formula, space group, system, method, lowest optical phonon at the zone centre (negative if imaginary) [cm⁻¹]
GaSb₃N₄, "P4̄3m, no. 215", -, PET-OMAD-S (machine-learned potential), -279.7
cubic Cs3Sb, Fm-3m, +1.6% biaxial strain in the (110) plane, PET-OMAD-S (machine-learned potential), 24.67